First-principles data

trigonal titanium disilicide (TiSi2) [No. 153], Bi_Ti, substituted fraction x = 1/9
functional: HSE06 hybrid DFT
density of states within about 0.4 eV of the Fermi level: 0.307 states/eV per atom

tetragonal Ba3Fe2O5Te [No. 123]
functional: DFT (PBEsol)
remark: not the ground state; doubtful: it relaxed to a cell whose proportions differ from the given one's by over 8%
density of states within about 0.4 eV of the Fermi level: 0.468 states/eV per atom
spin polarisation near the Fermi level: -22.56 %
largest spin moment on one atom: 3.209 μB

NaTaO3 [R3c]
functional: evGW0@r²SCAN
calculated band gap: 4.74 eV
observed: NaTaO3 (perovskite, Pnma): band gap 4.0 eV (powder, solid-state synthesis at 850 °C)

tetragonal InMgRh4Zn2 [No. 123], Cd_Mg, substituted fraction x = 1/4
functional: HSE06 hybrid DFT
substitution energy: 1.07 eV

chalcopyrite Ga0.5Al0.5As, (110) surface, slab thickness = 14.0 Å
functional: HSE06 hybrid DFT
calculated smallest direct gap: 2.015 eV

cubic cesium hexachloroselenate (Cs2SeCl6) [No. 225], (110) surface, slab thickness = 3.6 Å
functional: HSE06 hybrid DFT
mean distance to the nearest neighbour: 2.647 Å
distance between the film's outermost nuclei: 3.398 Å
shortest distance between two atoms: 2.409 Å

trigonal Ge2Si [No. 164], C_Si (next to 3 Ge and 1 Si), substituted fraction x = 1/12
functional: DD-RSH-CAM
calculated widest gap near the Fermi level: 0.329 eV
calculated gap between filled and empty levels: 0.329 eV

tetragonal Al2Cu3ScSe8Si [No. 81]
functional: DFT (PBEsol)
hole mass (harmonic mean over directions): 0.939 m_e
energy of mixing from Cu3Sc3SiSe8 and Cu3Al3SiSe8 in the P-4 structure: 4.043 meV/atom

hexagonal Al3ReU2 [No. 194]
functional: mBEEF
calculated band gap: 0.00 eV

tetragonal Ag2Au3 [No. 83], neutral V_Au (next to 6 Ag and 6 Au), 30-atom cell, Au-rich growth conditions
functional: PET-OMAD-S (machine-learned potential)
formation energy: 0.96 eV

monoclinic In4S2Se3 [No. 12]
functional: WC
density of states within about 0.4 eV of the Fermi level: 0.246 states/eV per atom

monoclinic ordered Zr0.5Ti0.5AsTe0.25Se0.75 [No. 5]
functional: DFT (PBEsol)
density of states within about 0.4 eV of the Fermi level: 0.215 states/eV per atom
energy of mixing from ZrTiAs2Te2 and ZrTiAs2Se2 in the Imm2 structure: 14.31 meV/atom

cubic AgInLaSr [No. 216], (110) surface, slab thickness = 5.5 Å
functional: r²SCAN+SOC
remark: doubtful: it includes the strain energy of another functional's geometry
surface energy: 0.61 J/m2

trigonal In3SSe2 [No. 156], neutral Se_S (site 2 of 2), periodic cell with 36 atoms
functional: DD-RSH-CAM
calculated widest gap near the Fermi level: 1.460 eV
calculated gap between filled and empty levels: 1.460 eV

tetragonal ordered CsKTe0.25Se0.75 [No. 107]
functional: PET-OMat-S (machine-learned potential)
formation energy: -1.07 eV/atom

Rb2PdBr3I [Amm2]
functional: rMGGAC
remark: doubtful
hole mass (harmonic mean over directions): 2.993 m_e

tetragonal Fe5NbV4 [No. 123]
functional: MS1
net magnetic moment: 0.24 μB/atom

cubic palladium diselenide, Zr_Pd, substituted fraction x = 1/8
functional: r²SCAN+SOC
density of states within about 0.4 eV of the Fermi level: 0.607 states/eV per atom

cubic OTi3Zn2 [No. 213], Al_Zn, substituted fraction x = 1/8
functional: vdW-DF2
remark: doubtful: it includes the strain energy of another functional's geometry
substitution energy: -0.73 eV

monoclinic Cd2HgTe3 [No. 5], neutral Cd_i, periodic cell with 24 atoms
functional: r2SCAN meta-GGA
largest shift of a host atom: 1.777 Å

HfPt2S3Se3 [P3m1], Te substituting for Se (site 2 of 3), 1 in 12
functional: rVV10
substitution energy: 0.91 eV

tetragonal PbS5Sn4 [No. 79], (100) surface, slab thickness = 13.7 Å
functional: r2SCAN meta-GGA
ionization energy: 4.40 eV

AuFe2Zr3, film, in (101) orientation,, about 9 Å thick, orientation given in the ordered crystal's axes, with cobalt in place of the outermost iron
functional: DFT (PBEsol)
calculated band gap: 0.00 eV

CuAsO4 [C2/c], neutral Cu vacancy, 36-atom cell, from the pure elements
functional: MACE-MPA-0 (machine-learned potential)
formation energy: 5.25 eV

hexagonal Bi2PTi6 [No. 189], (10-10) surface, slab thickness = 6.3 Å
functional: r²SCAN+D3(BJ)
surface energy: 1.56 J/m2

monoclinic Ni2Pt [No. 12], (100) surface, slab thickness = 3.9 Å
functional: r2SCAN meta-GGA
work function: 4.44 eV

trigonal Pt3Se5Te3Zr [No. 156], neutral V_Se (site 3 of 5), periodic cell with 36 atoms
functional: HSEsol
density of states within about 0.4 eV of the Fermi level: 0.251 states/eV per atom

tetragonal BPt2Rh4Sc2 [No. 139], Al_B, substituted fraction x = 1/4
functional: HSE06 hybrid DFT
substitution energy: 2.17 eV

tetragonal CuPt2Y [No. 123], neutral Y_Cu, 32-site supercell, all Δμ = 0 relative to the elemental phases
functional: r2SCAN meta-GGA
formation energy: 0.13 eV

tetragonal Ca4Sr3Zn [No. 123], neutral Ca_Sr (site 2 of 2), periodic cell with 32 atoms
functional: BEEF-vdW
density of states within about 0.4 eV of the Fermi level: 1.205 states/eV per atom

AuAl [P-31m], Sn substituting for Al, 1 in 18
functional: HSE03
density of states within about 0.4 eV of the Fermi level: 0.172 states/eV per atom

GaCl [C2/m]
functional: rVV10
volume: 27.3 Å³/atom